First-principles data

compound & symmetry & system & functional & remark & result \\
\hline
triclinic Na$_{3}$LiWO$_{5}$ (sodium lithium tungsten oxide) & P$\bar{1}$, #2 & (010)-oriented surface, 11.4 Å thin film & HSE06 & - & calculated electronic band gap 4.25 eV \\
Li4OBr2 & I4/mmm & (100) surface, 9.7 Å film & rMS-RPBEl & - & ionization potential 5.51 eV \\
Ga8NP7 & R3 & - & r2SCAN+D3(BJ)-ATM & - & calculated energy separation between the highest filled and lowest empty states 0.184 eV \\
tetragonal La$_{4}$PdAg$_{3}$ intermetallic & P4/mmm, #123 & substitutional Au on the Ag site (14-fold site), substitution level 1/12 & HSE06 & doubtful: it includes the strain energy of another functional's geometry & energy of substitution -1.08 eV \\
trigonal RbAg$_{3}$Se$_{2}$ (rubidium silver selenide) & P$\bar{3}$m1, #164 & - & vdW-DF & doubtful: it relaxed to a cell whose proportions differ from the given one's by over 8% & formation energy per atom -0.47 eV per atom \\
monoclinic YPd$_{4}$Ga$_{8}$ intermetallic & C2/m, #12 & neutral missing Ga atom (14-fold site), 26 atoms per supercell, pure elements as reference & PBEsol & - & defect formation enthalpy ΔH$_{f}$ 1.22 eV \\
A15 IrMo$_{3}$ & - & substitutional Sn on the Ir site, substitution level 1/8 & SCAN+rVV10 & - & electronic DOS in a window of about ±0.4 eV centered on the Fermi energy 0.938 states/eV per atom \\
monoclinic ordered WSe$_{1.75}$S$_{0.25}$ & Cm, #8 & - & r2SCAN+D3(BJ) & - & calculated density 9.032 g/cm^3; average nearest-neighbour interatomic distance 2.498 Å; cell length a 26.63 Å; length of lattice vector b 3.283 Å; c 5.684 Å; lattice parameter β (conventional cell) 102.3 degrees \\
Co2Ge & P4/nmm & (001) surface, 11.7 Å film & HSE06 & - & electronic DOS in a window of about ±0.2 eV centered on the Fermi energy 0.282 states/eV per atom; degree of spin polarisation around E$_{F}$ -7.37 %; maximum site-projected spin moment 2.126 Bohr magnetons \\
orthorhombic IrSi(110) surface & - & 8.4 Å thin film & HSE06 & - & calculated electronic band gap 0.00 eV \\
rhombohedral FePtPdNi intermetallic & R3m, #160 & (11$\bar{2}$0)-oriented surface, 8.0 Å thin film & EAM (force field) & - & surface energy σ 2.23 J m⁻² \\
trigonal Cd$_{4}$Se$_{5}$TeZn$_{2}$ & P3m1, #156 & substitutional Sb on the Se site (site 2 of 5), substitution level 1/15 & r2SCAN+rVV10 & - & energy of substitution 2.39 eV \\